Crystal	Space group	Method	Remark	Mixing enthalpy with respect to C2/c SiWO<sub>5</sub> and C2/c SiMoO<sub>5</sub> [meV/atom]
Mo1 O10 Si2 W1	P-1	r2SCAN+D3(BJ)	doubtful: the cell and its end members may not have kept one structure	0.424